Compound	Symmetry	System	Method	Remark	Result
1T-HfSe2 monolayer, free-standing, with adjacent upper-face and lower-face Se vacancies at minimum separation and one Pb atom	-	at its adsorption site	r2SCAN+rVV10	-	Bader charge on the Pb atom -0.02 e; distance of closest approach between Pb and Hf atoms 3.19 Å
C on O's site near the interface of amorphous HfO2 on amorphous In3GaZn2O8	-	2.5 Å into the amorphous In3GaZn2O8 from interface 1	r²SCAN	one site in one model; one charge is only metastable; the glass itself may hold the carrier; includes a wider rearrangement of the stack; the same calculation in HSE06 missed its lab check	ε(+1/0) − E_VBM, a-In3GaZn2O8 2.08 eV; ε(0/-1) − E_VBM, a-In3GaZn2O8 1.57 eV
gas-phase dissociative ionization e⁻ + WO(NMe2)2 → WO(NMe2) + NMe2⁺ (rearranged) + 2 e⁻	-	-	B2GP-PLYP-D3(BJ)//ωB97X-D3(BJ)	not checked against measurements	thermodynamic threshold (T = 0 K) 10.18 eV
aluminum nitride (AlN)	-	point defect C_Al, total magnetization (μB): 0 for q = +1, 1 for q = 0	HSE06	from an extrapolated curve; such values missed their lab check	reorganization energy in charge state 0, from the optimized geometry of charge state +1 2.49 eV
clean wurtzite ZnO(10-10)	-	C atom (in C4H10N; bonded to 3 H and C; one of 2 alike) of the adsorbed product of the step SiH2(NEt2)2 → SiH2(NEt2)* + NEt2*, surface coverage 0.75 nm⁻²	HSE06 ΔSCF on r2SCAN+rVV10 geometries	its lab check passed, but had no case like this; the product may have lower forms	C 1s binding energy (referenced to the vacuum level of the adsorbate-free surface, calibrated to one measured line) 289.81 eV
MgZnO2(Pmc21):Nb_Mg 6.25%, 1.3×10²¹ cm⁻³	-	ordered alloy supercell, periodic charge-neutral doping, pristine r2SCAN lattice constants, SOC not included	r²SCAN	not checked against measurements	folding-corrected band slope dE/dk at the Fermi surface relative to the undoped band's 0.98; spectral weight of the unfolded band at the Fermi surface 96 %; site-projected band weight on Nb (Fermi surface) 2.4 %; projected weight of the undoped band on the atom to be replaced, at the Fermi surface 0.6 %
surface-hydroxylated m-ZrO2(-111) (4.5 OH_br/nm²)	-	C atom (in C4H13N2Si; bonded to 3 H and N; one of 4 alike) of the adsorbed product of the step O-H* + SiH(NMe2)3 → O-SiH(NMe2)2* + HNMe2, surface coverage 0.75 nm⁻²	HSE06 ΔSCF on r2SCAN+rVV10 geometries	not checked against measurements; the product may have lower forms	C 1s core-electron binding energy shift (ΔCEBE) from C attached to 3 H and one N in gaseous (Me2N)3SiH -0.27 eV
ordered Hf0.5Zr0.5O2	No. 7	Si_Hf–Si_Hf center, polar orthorhombic phase, Hf and Zr in alternate (001) planes, charge -1, spin 1/2, about C1 symmetry, nucleus: Si with 4 O at 1.66 to 1.70 Å, part of the defect, 3.55 Å from the atom with the most spin	r2SCAN on HSE06 geometries	this charge is never the stable one	spin-up minus spin-down electron count in the atom's Voronoi cell 0.001 electrons
amorphous HfO2 with 6.7 OH per nm²	-	recoil ejection of OH from the surface, kick along the outward normal to the group OH as a whole, which has 2 O-Hf bonds to the surface and whose O lies 1.41 Å below the highest atom, 1.19 nm² cell at 0 K	PBEsol on r2SCAN geometries	not checked against measurements; a learned potential made the glass	frozen-fragment dissociation energy for loss of neutral OH 6.65 eV
formation of [PdI(H2O)3]⁺ from [Pd(H2O)4]²⁺ and I⁻ in water with loss of H2O	-	-	DLPNO-CCSD(T)/CBS//B3LYP-D4 plus ωB97M-V/SMD solvation with no outer waters	the same calculation in ωB97M-V/SMD missed its lab check; the method's mean absolute error on like measurements is 9.5 log units	log10 of the stability constant at 25 °C 17.6
CH3CH2OH on the dmpd-covered Ru(0001) surface (1.3 dmpd nm⁻²)	-	1.59 nm² cell, dmpd: 2,4-dimethylpentadienyl	rev-vdW-DF2	this method missed its lab check on clean surfaces; the clean surface's cell may differ in width	E_ads − E_ads(clean surface), positive if weaker 0.14 eV
gas-phase ion-pair formation e⁻ + Y(NHMe)3 → Y(NHMe)2⁺ + NHMe⁻ + e⁻	-	-	r2SCAN-D4//ωB97X-D3(BJ)	not checked against measurements	thermodynamic threshold (T = 0 K) 8.52 eV
zinc-blende GeSi	F-43m	Rh on Ge's site, ordered model, neutral, 1 unpaired electron, 1e20 defects/cm³	PBEsol (partly with r2SCAN force constants) + T-matrix and Boltzmann transport	the same calculation in r2SCAN missed its lab check; leaves out scattering by the defect's spin or reorientation; rough, as its electronic state depends on the k-points; the real, disordered material conducts heat much less well	mean phonon relaxation rate due to defect scattering at 0.5 THz 0.24 ns⁻¹; mean phonon relaxation rate due to defect scattering at 1 THz 7.8 ns⁻¹; mean phonon relaxation rate due to defect scattering at 1.5 THz 290 ns⁻¹; mean phonon relaxation rate due to defect scattering at 2 THz 66 ns⁻¹; mean phonon relaxation rate due to defect scattering at 3 THz 74 ns⁻¹; mean phonon relaxation rate due to defect scattering at 4 THz 69 ns⁻¹
tungstic oxide (WO3)	No. 14	point defect Ba_W	DD-RSH-CAM	-	minimum Ba–O interatomic distance in charge state 0 2.42 Å; barium displacement from the lattice site in the 0 charge state 0.95 Å; minimum Ba–O interatomic distance in charge state -2 2.39 Å; barium displacement from the lattice site in the -2 charge state 0.65 Å; minimum Ba–O interatomic distance in charge state -4 2.35 Å; barium displacement from the lattice site in the -4 charge state 0.49 Å
H-covered InN(0001)	-	reaction AlCl3(g) + H* → AlCl2* + HCl(g) (exchange with a surface group; the molecule's Cl atom bonds to the surface group's H atom, and the rest of the molecule stays on the surface) at a surface In atom, H on three top atoms in four, 1.30 nm² cell	rev-vdW-DF2//r2SCAN+rVV10	not checked against measurements	activation energy from the adsorbed state 1.59 eV; transition state energy with respect to the isolated reactants 0.11 eV; Ea,rev (from adsorbed products) 0.51 eV
Ir	Fm-3m	cleavage through a sheet of La on Ir sites in the (111) plane, 3.91 La per nm² or 1 per 4 primitive cells of the plane, neutral cell, cut between atomic planes 2.22 Å apart, with La on the relaxed surface after cleaving	r²SCAN	r2SCAN probably overstates the clean faces' magnetism	E_vac − EF (of the face with La) 2.19 eV
alpha-aluminium oxide	No. 167	Hf_Al–Ca_Al center, charge +2, spin 1, about C1 symmetry, nucleus: Al with 6 O at 1.79 to 2.16 Å, 5.86 Å from the atom with the most spin	DD-PBE0 on HSE06 geometries	-	²⁷Al quadrupolar coupling constant -7.02 MHz; spin-up minus spin-down electron count in the atom's Voronoi cell -0.008 electrons
gallium(III) nitride (GaN)	-	Mg_Ga–Be_Ga center, total magnetization (μB): 0 for q = 0, 1 for q = -1	r²SCAN	one charge is never the lowest (negative U); the spin is unsure; one vibration describes it poorly; one charge would lose its carrier to a band; such values missed their lab check	effective phonon energy ħΩ in charge state 0, along the 0/-1 configuration coordinate 45 meV; effective phonon energy ħΩ in charge state -1, along the 0/-1 configuration coordinate 53 meV
gallium(III) arsenide (GaAs)	-	V_As–N_As center, total magnetization (μB): 0 for q = +1, 1 for q = 0	DD-r2SCAN	one charge is never the lowest (negative U)	ΔQ (+1/0) 4.77 amu^½ Å; largest single-atom relaxation between charge states +1 and 0 0.52 Å
cobalt monosilicide (CoSi)	No. 198	substrate-free layer, 1.75 nm thick, parallel to the (100) plane, 32 atomic planes, top and bottom Co/Si-terminated and truncated 0.87 Å above the next Co/Si plane, ordered O adatoms on the top face at a coverage of 5.2 nm⁻², 300 K, in-plane transport along the better-conducting <100> axis, site-projected within atomic spheres	r²SCAN	magnetic here, unlike the bulk, perhaps spuriously	ballistic conductance projected onto layer 18 from the top (Si), normalised to the total 0.2 %; ballistic conductance projected onto layer 19 from the top (Si), normalised to the total 0.2 %; ballistic conductance projected onto layer 20 from the top (Co), normalised to the total 3.9 %; ballistic conductance projected onto layer 21 from the top (Co), normalised to the total 5.0 %; ballistic conductance projected onto layer 22 from the top (Si), normalised to the total 0.3 %; ballistic conductance projected onto layer 23 from the top (Si), normalised to the total 0.4 %
the reaction CH3CHCH2* → CH2CHCH2* + H* on Si-terminated PtSi(011) (axes b < a < c) precovered with 15.8 Si per nm²	-	1.58 nm² cell	rev-vdW-DF2	this method missed its lab check on clean surfaces' barriers; the barrier may be too high, as the path starts above the reactants' lowest state; the surface itself rearranges; the search may have missed a lower arrangement of the layer	ETS − E(gas-phase reactant) 0.11 eV
clean Pt(111)	-	recoil ejection of Pt from the surface, kick along the outward normal to the outermost Pt, 9 Pt-Pt bonds to the surface, 0.80 nm² cell at 0 K	r2SCAN molecular dynamics	this method missed its lab check on differences between elements' cohesive energies; r2SCAN probably overstates the slab's magnetism	energy threshold for recoil-induced ejection (E_thr) 7.47 eV; recoil threshold in units of the frozen-atom removal energy 1.06
transition state of the gas-phase ligand exchange Co(acac)2 + SiH2I2 → Co(acac)I + SiH2IOC(CH3)(CHC(CH3)(O))	-	quartet path, step 1 of 2; acac: acetylacetonate	ωB97X-D3(BJ)	-	silicon–oxygen distance for the bond that the reaction forms 2.35 Å; Mayer bond index of the Si-O bond that the reaction creates 0.20
clean Al(111)	-	ordered monolayer of the sulfonic acid C6H6O3S (R-SO3H → RSO3* + ½ H2, R = phenyl)	r2SCAN+rVV10 on rev-vdW-DF2 geometries	this kind of calculation missed its lab check	most favourable monolayer density in terms of energy per molecule (of 3.63, 4.15 and 4.84) 4.84 molecules/nm²